Calculated properties

With scalar-relativistic PBE0, we obtain for a single gas-phase pair of neutral Ne and Mg atoms (lowest state found, E(AB) − E(A) − E(B)) (remark: not checked against measurements) an interaction energy at a separation of 0.8 Å of 90.10 eV, an interaction energy at a separation of 0.9 Å of 54.40 eV, an interaction energy at a separation of 1 Å of 32.70 eV, an interaction energy at a separation of 1.1 Å of 19.84 eV, an interaction energy at a separation of 1.2 Å of 12.23 eV and an interaction energy at a separation of 1.3 Å of 7.699 eV.
Calculations on a single gas-phase pair of neutral O and Kr atoms (lowest state found, E(AB) − E(A) − E(B)) with scalar-relativistic Hartree-Fock (remark: not checked against measurements) yield an interaction energy at a separation of 0.45 Å of 829.0 eV, an interaction energy at a separation of 0.5 Å of 615.9 eV, an interaction energy at a separation of 0.6 Å of 361.8 eV, an interaction energy at a separation of 0.7 Å of 218.5 eV, an interaction energy at a separation of 0.8 Å of 130.0 eV and an interaction energy at a separation of 0.9 Å of 76.49 eV.
With scalar-relativistic MP2, we obtain for an isolated pair of neutral H and Ir atoms (lowest electronic state found, relative to the separate atoms) (remark: not checked against measurements) an interaction energy at a separation of 0.07 Å of 8345.8 eV, an interaction energy at a separation of 0.1 Å of 4749.3 eV, an interaction energy at a separation of 0.125 Å of 3247.1 eV, an interaction energy at a separation of 0.15 Å of 2320.1 eV, an interaction energy at a separation of 0.2 Å of 1286.3 eV and an interaction energy at a separation of 0.25 Å of 782.0 eV.
Calculations on a single gas-phase pair of neutral V and Cr atoms (lowest state found, E(AB) − E(A) − E(B)) with scalar-relativistic CCSD(T) (remark: not checked against measurements) yield an interaction energy at a separation of 0.25 Å of 6381.2 eV, an interaction energy at a separation of 0.3 Å of 4087.8 eV, an interaction energy at a separation of 0.35 Å of 2734.4 eV, an interaction energy at a separation of 0.4 Å of 1911.4 eV, an interaction energy at a separation of 0.45 Å of 1390.5 eV and an interaction energy at a separation of 0.5 Å of 1030.9 eV.
Calculations on a single gas-phase pair of neutral Sb and Hg atoms (lowest state found, E(AB) − E(A) − E(B)) with scalar-relativistic ωB97M-V (remark: not checked against measurements) yield an interaction energy at a separation of 0.9 Å of 543.7 eV, an interaction energy at a separation of 1 Å of 347.6 eV, an interaction energy at a separation of 1.1 Å of 224.1 eV, an interaction energy at a separation of 1.2 Å of 145.5 eV, an interaction energy at a separation of 1.3 Å of 94.48 eV and an interaction energy at a separation of 1.4 Å of 61.54 eV.
Calculations on a single gas-phase pair of neutral Kr and La atoms (lowest state found, E(AB) − E(A) − E(B)) with scalar-relativistic CCSD(T) (remark: not checked against measurements) yield an interaction energy at a separation of 1 Å of 260.8 eV, an interaction energy at a separation of 1.1 Å of 181.5 eV, an interaction energy at a separation of 1.2 Å of 128.3 eV, an interaction energy at a separation of 1.3 Å of 90.66 eV, an interaction energy at a separation of 1.4 Å of 64.32 eV and an interaction energy at a separation of 1.5 Å of 45.93 eV.
Calculations on an isolated pair of neutral I and Cs atoms (lowest electronic state found, relative to the separate atoms) with scalar-relativistic Hartree-Fock (remark: not checked against measurements) yield an interaction energy at a separation of 0.35 Å of 10364.1 eV, an interaction energy at a separation of 0.4 Å of 7243.2 eV, an interaction energy at a separation of 0.45 Å of 5200.6 eV, an interaction energy at a separation of 0.5 Å of 3828.3 eV, an interaction energy at a separation of 0.6 Å of 2130.9 eV and an interaction energy at a separation of 0.7 Å of 1297.4 eV.
With scalar-relativistic PBE0, we obtain for a single gas-phase pair of neutral Si and Tc atoms (lowest state found, E(AB) − E(A) − E(B)) (remark: not checked against measurements) an interaction energy at a separation of 0.2 Å of 10926.3 eV, an interaction energy at a separation of 0.25 Å of 6691.0 eV, an interaction energy at a separation of 0.3 Å of 4377.4 eV, an interaction energy at a separation of 0.35 Å of 3034.8 eV, an interaction energy at a separation of 0.4 Å of 2182.3 eV and an interaction energy at a separation of 0.45 Å of 1567.5 eV.
Calculations on an isolated pair of neutral Ne and Se atoms (lowest electronic state found, relative to the separate atoms) with scalar-relativistic r2SCAN (remark: not checked against measurements) yield an interaction energy at a separation of 2.8 Å of 0.061 eV and an interaction energy at a separation of 3 Å of 0.018 eV.
With scalar-relativistic CCSD(T), we obtain for a single gas-phase pair of neutral La and Hf atoms (lowest state found, E(AB) − E(A) − E(B)) (remark: not checked against measurements; lacks spin-orbit coupling, which matters here) an interaction energy at a separation of 1.8 Å of 8.648 eV, an interaction energy at a separation of 2 Å of 1.908 eV, an interaction energy at a separation of 2.2 Å of -1.140 eV and an interaction energy at a separation of 2.4 Å of -2.180 eV.
Calculations on a single gas-phase pair of neutral K and I atoms (lowest state found, E(AB) − E(A) − E(B)) with scalar-relativistic LDA (remark: not checked against measurements) yield an interaction energy at a separation of 0.6 Å of 1015.6 eV, an interaction energy at a separation of 0.7 Å of 609.2 eV, an interaction energy at a separation of 0.8 Å of 391.2 eV, an interaction energy at a separation of 0.9 Å of 262.0 eV, an interaction energy at a separation of 1 Å of 180.4 eV and an interaction energy at a separation of 1.1 Å of 125.3 eV.
Calculations on a single gas-phase pair of neutral Mg and V atoms (lowest state found, E(AB) − E(A) − E(B)) with scalar-relativistic ωB97M-V (remark: not checked against measurements) yield an interaction energy at a separation of 0.15 Å of 9676.4 eV, an interaction energy at a separation of 0.2 Å of 5526.5 eV, an interaction energy at a separation of 0.25 Å of 3473.2 eV, an interaction energy at a separation of 0.3 Å of 2361.4 eV, an interaction energy at a separation of 0.35 Å of 1657.9 eV and an interaction energy at a separation of 0.4 Å of 1154.8 eV.
Calculations on an isolated pair of neutral Li and O atoms (lowest electronic state found, relative to the separate atoms) with scalar-relativistic MP2 (remark: not checked against measurements) yield an interaction energy at a separation of 0.25 Å of 396.9 eV, an interaction energy at a separation of 0.3 Å of 259.6 eV, an interaction energy at a separation of 0.35 Å of 175.7 eV, an interaction energy at a separation of 0.4 Å of 122.8 eV, an interaction energy at a separation of 0.45 Å of 88.58 eV and an interaction energy at a separation of 0.5 Å of 66.03 eV.
With scalar-relativistic PBE0, we obtain for a single gas-phase pair of neutral H and Ru atoms (lowest state found, E(AB) − E(A) − E(B)) (remark: not checked against measurements) an interaction energy at a separation of 0.25 Å of 581.1 eV, an interaction energy at a separation of 0.3 Å of 401.2 eV, an interaction energy at a separation of 0.35 Å of 284.8 eV, an interaction energy at a separation of 0.4 Å of 204.6 eV, an interaction energy at a separation of 0.45 Å of 148.2 eV and an interaction energy at a separation of 0.5 Å of 108.0 eV.
Calculations on a single gas-phase pair of neutral As and Sr atoms (lowest state found, E(AB) − E(A) − E(B)) with scalar-relativistic r2SCAN (remark: not checked against measurements) yield an interaction energy at a separation of 0.3 Å of 8051.1 eV, an interaction energy at a separation of 0.35 Å of 5434.9 eV, an interaction energy at a separation of 0.4 Å of 3778.4 eV, an interaction energy at a separation of 0.45 Å of 2696.7 eV, an interaction energy at a separation of 0.5 Å of 1992.8 eV and an interaction energy at a separation of 0.6 Å of 1103.9 eV.
With scalar-relativistic CCSD(T), we obtain for a single gas-phase pair of neutral He and Rh atoms (lowest state found, E(AB) − E(A) − E(B)) (remark: not checked against measurements) an interaction energy at a separation of 0.07 Å of 10565.3 eV, an interaction energy at a separation of 0.1 Å of 6144.3 eV, an interaction energy at a separation of 0.125 Å of 4239.3 eV, an interaction energy at a separation of 0.15 Å of 3070.1 eV, an interaction energy at a separation of 0.2 Å of 1799.6 eV and an interaction energy at a separation of 0.25 Å of 1169.5 eV.
With scalar-relativistic ωB97M-V, we obtain for the Y + Y system (two neutral atoms in free space) (lowest state found, E(AB) − E(A) − E(B)) (remark: not checked against measurements) an interaction energy at a separation of 0.3 Å of 9494.3 eV, an interaction energy at a separation of 0.35 Å of 6335.0 eV, an interaction energy at a separation of 0.4 Å of 4449.8 eV, an interaction energy at a separation of 0.45 Å of 3249.5 eV, an interaction energy at a separation of 0.5 Å of 2324.9 eV and an interaction energy at a separation of 0.6 Å of 1266.3 eV.
Calculations on a single gas-phase pair of neutral Ar and Ge atoms (lowest state found, E(AB) − E(A) − E(B)) with scalar-relativistic PBE0 (remark: not checked against measurements) yield an interaction energy at a separation of 0.5 Å of 1121.1 eV, an interaction energy at a separation of 0.6 Å of 607.4 eV, an interaction energy at a separation of 0.7 Å of 355.8 eV, an interaction energy at a separation of 0.8 Å of 224.4 eV, an interaction energy at a separation of 0.9 Å of 148.4 eV and an interaction energy at a separation of 1 Å of 100.0 eV.
With scalar-relativistic MP2, we obtain for a single gas-phase pair of neutral F and Al atoms (lowest state found, E(AB) − E(A) − E(B)) (remark: not checked against measurements) an interaction energy at a separation of 1.4 Å of -5.808 eV.
Calculations on an isolated pair of neutral V and Zn atoms (lowest electronic state found, relative to the separate atoms) with scalar-relativistic r2SCAN (remark: not checked against measurements) yield an interaction energy at a separation of 0.6 Å of 614.1 eV, an interaction energy at a separation of 0.7 Å of 351.3 eV and an interaction energy at a separation of 0.8 Å of 214.3 eV.
With scalar-relativistic r2SCAN, we obtain for a single gas-phase pair of neutral Ag and Re atoms (lowest state found, E(AB) − E(A) − E(B)) (remark: not checked against measurements; lacks spin-orbit coupling, which matters here) an interaction energy at a separation of 1.8 Å of 7.032 eV, an interaction energy at a separation of 2 Å of 1.919 eV, an interaction energy at a separation of 2.2 Å of -0.231 eV and an interaction energy at a separation of 2.4 Å of -1.036 eV.
Calculations on a single gas-phase pair of neutral Re and Au atoms (lowest state found, E(AB) − E(A) − E(B)) with scalar-relativistic MP2 (remark: not checked against measurements; lacks spin-orbit coupling, which matters here) yield an interaction energy at a separation of 1.1 Å of 199.3 eV, an interaction energy at a separation of 1.2 Å of 125.3 eV, an interaction energy at a separation of 1.3 Å of 79.38 eV, an interaction energy at a separation of 1.4 Å of 50.49 eV, an interaction energy at a separation of 1.5 Å of 32.23 eV and an interaction energy at a separation of 1.6 Å of 20.64 eV.
With scalar-relativistic MP2, we obtain for a single gas-phase pair of neutral S and La atoms (lowest state found, E(AB) − E(A) − E(B)) (remark: not checked against measurements) an interaction energy at a separation of 0.9 Å of 239.8 eV, an interaction energy at a separation of 1 Å of 163.0 eV, an interaction energy at a separation of 1.1 Å of 110.8 eV, an interaction energy at a separation of 1.2 Å of 73.91 eV, an interaction energy at a separation of 1.3 Å of 48.31 eV and an interaction energy at a separation of 1.4 Å of 30.81 eV.
Calculations on a single gas-phase pair of neutral C and Fe atoms (lowest state found, E(AB) − E(A) − E(B)) with scalar-relativistic MP2 (remark: not checked against measurements) yield an interaction energy at a separation of 0.1 Å of 11115.9 eV, an interaction energy at a separation of 0.125 Å of 7751.9 eV, an interaction energy at a separation of 0.15 Å of 5652.5 eV, an interaction energy at a separation of 0.2 Å of 3239.2 eV, an interaction energy at a separation of 0.25 Å of 1992.1 eV and an interaction energy at a separation of 0.3 Å of 1302.0 eV.